DFT results

Hf2Ru5N7 (C2/m); PET-OMAD-S (machine-learned potential) (remark: without LO-TO splitting); maximum zone-center phonon frequency (no LO-TO splitting): 590 1/cm
InGaAlN3 (P3m1); PBE; electron band mass: 0.12 m_e